{"compound": "tantalum pentoxide (Ta2O5)", "space_group": "#12", "system": "under uniaxial strain of +1.6% in the [010] direction", "method": "PBEsol", "distance from O to its farthest first-shell neighbor [Å]": 2.074, "strain averaged over the two transverse directions [%]": -1.695}
{"compound": "Mg2ZnO3", "space_group": "Immm", "method": "PBE", "distance from O to its farthest first-shell neighbor [Å]": 2.172}
{"compound": "magnesium titanate (MgTiO3)", "space_group": "#12", "system": "+3% (001) biaxial strain", "method": "PBEsol", "distance from O to its farthest first-shell neighbor [Å]": 2.435, "ε⊥ (normal to the (001) plane) [%]": -2.520}
{"compound": "WTiO5", "space_group": "#31", "system": "-0.5% (001) biaxial strain", "method": "PBEsol", "distance from O to its farthest first-shell neighbor [Å]": 1.997, "ε⊥ (normal to the (001) plane) [%]": 0.405}
{"compound": "Ti3CaBa2O9", "space_group": "#38", "system": "+0.75% (001) biaxial strain", "method": "PBE", "distance from O to its farthest first-shell neighbor [Å]": 2.005, "ε⊥ (normal to the (001) plane) [%]": -0.456}
{"compound": "NiCo2PdO4", "space_group": "#10", "system": "-2.25% (100) biaxial strain", "method": "PBE", "distance from O to its farthest first-shell neighbor [Å]": 1.955, "ε⊥ (normal to the (100) plane) [%]": 2.209}
{"compound": "ordered Mg0.5Zn0.5SnO3", "space_group": "#6", "system": "under uniaxial strain of +1% in the [010] direction", "method": "PBEsol", "distance from O to its farthest first-shell neighbor [Å]": 2.284, "strain averaged over the two transverse directions [%]": -0.412}
{"compound": "CoKO2", "space_group": "#67", "method": "LDA", "distance from O to its farthest first-shell neighbor [Å]": 1.971}
{"compound": "ordered Hf0.5Ti0.5O2", "space_group": "#18", "system": "-2% (001) biaxial strain", "method": "PBE", "distance from O to its farthest first-shell neighbor [Å]": 2.193, "ε⊥ (normal to the (001) plane) [%]": 2.130}
{"compound": "NbRuO4", "space_group": "#65", "system": "+1.6% (100) biaxial strain", "method": "PBE", "distance from O to its farthest first-shell neighbor [Å]": 2.094, "ε⊥ (normal to the (100) plane) [%]": -1.012}
{"compound": "yavapaiite-type MoBaP2O8", "system": "-0.8% (001) biaxial strain", "method": "PBEsol", "distance from O to its farthest first-shell neighbor [Å]": 1.560, "ε⊥ (normal to the (001) plane) [%]": 0.680}
{"compound": "ordered Ge0.25Si0.75O2", "space_group": "#47", "method": "PBEsol", "distance from O to its farthest first-shell neighbor [Å]": 1.892}
{"compound": "Zn5CdO6", "space_group": "#8", "system": "under uniaxial strain of +0.8% in the [001] direction", "method": "PBEsol", "distance from O to its farthest first-shell neighbor [Å]": 2.175, "strain averaged over the two transverse directions [%]": -0.320}
{"compound": "potassium zirconate (K2ZrO3)", "space_group": "#62", "method": "r²SCAN", "distance from O to its farthest first-shell neighbor [Å]": 2.107}
{"compound": "Pb2TeSeO6", "space_group": "#6", "system": "under uniaxial strain of -2% in the [010] direction", "method": "PBEsol", "distance from O to its farthest first-shell neighbor [Å]": 1.898, "strain averaged over the two transverse directions [%]": 0.554}
{"compound": "NbOTe", "space_group": "#31", "system": "at a pressure of 20 GPa", "method": "PBEsol", "distance from O to its farthest first-shell neighbor [Å]": 2.006, "volume strain εV [%]": -12.02}